Compound	Symmetry	Case	Theory	ΔE_f [eV atom⁻¹]
Ca2PdSi	Pmc21	no spin	DFT-r2SCAN	-0.69
Zr5Ge4	P41212	-	DFT-r2SCAN	-0.92
La2Ge2VN5	P-4	-	DFT-r2SCAN	-0.95
monoclinic Au₂PtHfSr	C2/c, #15	-	DFT-r2SCAN	-0.89
Cs3Eu2F9	P-3m1	-	r²SCAN+rVV10	-3.52
PtV2Te3	Pmmn	-	r²SCAN+rVV10	-0.38
TaAs	P63/mmc	-	DFT-r2SCAN	-0.20
monoclinic MoNb₂O₆	P2₁/c, #14	-	DFT-r2SCAN	-2.58
rhombohedral Y₂Ba₃P₄	R3̄, #148	-	DFT-r2SCAN	-1.37
hexagonal V₂In₂Te₅	P6₃mc, #186	-	r²SCAN+rVV10	-0.48
TiFeP	Pnma	-	DFT-r2SCAN	-0.98
PmS2	P21/c	-	DFT-r2SCAN	-2.04
tetragonal Mn₅Ta₄Li₆H₃₀	I4̄, #82	-	DFT-r2SCAN	-0.23
monoclinic Pd₈Mn	C2/m, #12	-	DFT-r2SCAN	-0.18
triclinic BiTeS₄	P1, #1	-	r²SCAN+rVV10	-0.13
orthorhombic Mn₃MoNbP₅	Pmc2₁, #26	-	r²SCAN+rVV10	-0.68
Mg2MoO5	P-1	-	r²SCAN+U	-2.55
monoclinic ZnNiAsBr	P2₁/m, #11	-	r²SCAN+rVV10	-0.51
triclinic Ru₂Cu₂O₅	P1, #1	-	DFT-r2SCAN	-0.85
Rh2GeS5	P-1	-	r²SCAN+rVV10	-0.52
trigonal MoSbS₄	P3, #143	-	r²SCAN+rVV10	-0.57
hexagonal CdCsAs	P6̄m2, #187	no spin	r²SCAN+rVV10	-0.53
hexagonal Co₂TaAs₃	P6̄m2, #187	no spin	r²SCAN+rVV10	-0.33
NiPd5Hg4	P4/mmm	-	DFT-r2SCAN	-0.16